[GGA-PBEsol] Al2 N3 P3 Si2 Sr2 (space group P1): K0 = 106 GPa
[HSE06 hybrid DFT] Cr1 Mo3 Ta1 Zr1 (space group R3m): K0 = 231 GPa